Simulation summary

Within r²SCAN, Ag3PS4 (Pmn21) is found to have a formation energy of -0.27 eV per atom.

The (001) surface of SrCuSbOSe2 (P21/m) (ending in Cu over Se) was studied in r²SCAN, where its tensile surface stress averaged over directions equals -0.3 N/m.